First-principles data

the La₂AgSn₂(100) surface (P4/mbm) (7.6 Å thin film) was studied in rMS-RPBEl, where its computed electronic band gap equals 0.0 eV.
Within PET-OMat-S (machine-learned potential), a neutral Te vacancy (next to 1 Au and 3 Ni) in AuNi₅Te₈ (I4̄m2) (28-atom cell, chemical potentials of the pure elements) is found to have a formation energy E_f of 1.1 eV.
Within DFT-HSE06, neutral interstitial Sn in Na₂SnBr₄ (Cmmm) (supercell size: 28 atoms) is found to have a maximum host-atom displacement of 4.138 Å.
RuSn₅Pb₃ (P6̄2m) was studied in DFT-PBEsol, where its E_form equals 0.0 eV per atom.
Within DFT (LDA), a neutral As vacancy (site 1 of 4) in Ga₇AlP₄As₄ (R3m) (supercell size: 48 atoms) (remark: doubtful) is found to have a total magnetization of the cell of 0.479 μ_B and a maximum site-projected spin moment of 0.042 μ_B.
Nb substituting for W (next to 6 Mo and 2 W) in W₅Mo₇ (C2/m) (substituted fraction x = 1/15) was studied in DFT (LDA) (remark: doubtful: it includes the strain energy of another functional's geometry), where its substitution energy E_sub equals -0.4 eV.
Within WC, the (010) surface of Sr2ScSbO6 (P21/c) (11.4 Å film) is found to have a CBM depth below vacuum of 3.4 eV.
Within DFT-PBEsol, the lithium peroxide(001) surface (Pnma) (9.2 Å thin film) is found to have an E_surf of 1.0 J/m².
A neutral Pd vacancy in Pd₂NiTe₆ (P3̄1m) (supercell size: 27 atoms) was studied in DFT-r2SCAN, where its average outward movement of the atoms coordinating the defect site equals 0.224 Å and its maximum host-atom displacement equals 0.226 Å.
Within SevenNet-l3i5 (machine-learned potential), CuFeSb (R3m) (remark: without LO-TO splitting) is found to have a highest optical phonon frequency at Γ of 202 cm⁻¹.
Within DFT-PBEsol, a neutral Mg vacancy (site 3 of 3) in Mg6VZnO8 (P4/mmm) (32-atom cell) is found to have a density of electronic states g(E) within roughly 0.4 eV on either side of the Fermi level of 0.184 states/eV per atom, a spin polarization P close to the Fermi level of 99.99 %, a total magnetization of the cell of 4 μ_B and a maximum site-projected spin moment of 1.563 μ_B.
Sn substituting for Zr (site 1 of 2) in Zr₄C₂TeSe (P6̄m2) (substituted fraction x = 1/16) was studied in DFT-PBEsol, where its substitution energy E_sub equals 5.1 eV.